DFT results

GdY₃V₄O₁₆ (#21) (ion: Li, by: interstitial, directions: 1) was studied in a learned potential (on structures that it relaxed and DFT didn't), where its migration barrier for interstitial Li along the easiest path, by a learned potential equals 0.09 eV.